First-principles data

1. BeTe (F-43m): AFQMC atomic volume 22.3 A^3/atom
2. CaP (P-62m): HSE06 hybrid DFT computed lowest direct band-gap energy E_dir 1.765 eV
3. sodium platinum selenide NaPt2Se3 (R-3m): r²SCAN0 atomic volume 22.8 A^3/atom
4. sodium nickel bromide Na2NiBr5 (I4mm): DFT (PBEsol) atomic volume 27.4 A^3/atom
5. O4PtSi (P2/m): MACE-MPA-0 (machine-learned potential) (remark: doubtful) modulus of rigidity (Hill average) 88.90 GPa, E_Hill 238.3 GPa, Poisson's ratio νH in the Hill approximation 0.340, isotropic aggregate VP 6.696 km/s, isotropic aggregate VS 3.295 km/s, Debye characteristic temperature from elastic data 516.4 K
6. hafnium cobalt nickel silicide HfCoNiSi3 (R3m), pressurized to 2 GPa: r2SCAN meta-GGA volume change -1.146 %
7. AgCuSiTe4Zn (I-4): B3PW91 atomic volume 28.7 A^3/atom
8. gadolinium scandium carbide Gd3ScC (Pm-3m): MACE-MPA-0 (machine-learned potential) (remark: without LO-TO splitting) maximum zone-center phonon frequency (no LO-TO splitting) 193 cm⁻¹
9. Cd3S2Te (Imm2): DFT (PBEsol) atomic volume 27.5 A^3/atom
10. Mg-Y-Rh compound MgY2Rh2 (Immm), pressurized to 3 GPa: DFT (PBEsol) DOS near EF (about ±0.2 eV) 0.529 states/eV per atom
11. calcium tin oxide Ca2SnO4 (Pbam), -3% (001) biaxial strain: PET-MAD-S 1.6 (machine-learned potential) (remark: without LO-TO splitting) maximum zone-center phonon frequency (no LO-TO splitting) 647 cm⁻¹
12. BaO8P2Si (C2/m): optB86b-vdW (remark: doubtful) directionally averaged hole effective mass (harmonic mean) 2.106 m0
13. Ta-Co compound Ta3Co (P4/mmm): PBEsol+SOC DOS near EF (about ±0.2 eV) 0.946 states/eV per atom
14. WRh2Al3 (P4/mmm): DFT-LDA (remark: doubtful: it includes the strain energy of another functional's geometry) ΔHf -0.64 eV/atom
15. V-Mo-W compound V4Mo3W (Fmmm): HSE06 hybrid DFT (remark: without LO-TO splitting) maximum zone-center phonon frequency (no LO-TO splitting) 309 cm⁻¹
16. RuCd2 (P4/mmm): MACE-MPA-0 (machine-learned potential) lowest Γ-point phonon frequency excluding acoustic modes (imaginary reported as negative) 73.37 cm⁻¹